DFT results

crystal & system & method & remark & Cl 2p3/2 XPS binding energy referred to the vacuum level of the surface before adsorption and calibrated to a single measured peak [eV] \\
\hline
dehydrated a-SiO$_{2}$ (strained, exposed Si sites, 1.4 free OH nm⁻²) & Cl atom (bonded to Zr; one of 4 alike) of intact adsorbed ZrCl4, adsorption density 0.69 nm⁻² & PBEsol ΔSCF on r²SCAN+rVV10 geometries & its lab check passed, but had no case like this; one small patch, and a learned potential made the glass; the surface is metastable, as it has a lower form; at best metastable, as a reacted form is lower & 204.68 \\
bare, unpassivated ($\bar{1}$11) surface of the monoclinic polymorph of HfO$_{2}$ & Cl atom (bonded to Si, and to Hf of the surface) of intact adsorbed SiMe3Cl, adsorption density 0.76 nm⁻² & HSE06 ΔSCF on r²SCAN+rVV10 geometries & its lab check passed, but had no case like this; at best metastable, as a reacted form is lower & 205.42 \\
amorphous Al$_{2}$O$_{3}$ surface with OH at an areal density of 7.2 nm⁻² & Cl atom (bonded to Ta; accepting an H bond from O; one of 4 alike) of intact adsorbed TaCl5, adsorption density 0.90 nm⁻² & r²SCAN ΔSCF on r²SCAN+rVV10 geometries & its lab check passed, but had no case like this; one small patch, and a learned potential made the glass; the surface is metastable, as it has a lower form; a bond of the surface opens & 203.28 \\